Simulation summary

According to r²SCAN, a neutral Te vacancy (site 2 of 4) in RbSc5Te8 [C2/m, No. 12] (28-atom cell) has an average outward displacement of the defect's nearest neighbors of 0.151 Å and a largest atomic shift in the host crystal of 0.198 Å.